Within DFT-r2SCAN, the 119Sn nuclear gamma resonance (NGR) spectrum of SnCu₂BaS₄ (C2, no. 5) is found to have an isomer shift at Sn nuclei (CaSnO₃ or SnO₂ standard) of 1.50 mm/s, a QS(Sn) of -0.34 mm/s, an electric field gradient V_zz at Sn of 4.10 ×10²¹ V/m² and an asymmetry parameter η of the Sn EFG tensor of 0.18.

Pd2GaAl4 (R-3m) was studied in DFT-r2SCAN, where its reflectance dip wavelength equals 490 nm and its reflectivity at the bottom of the spectral dip equals 51 %.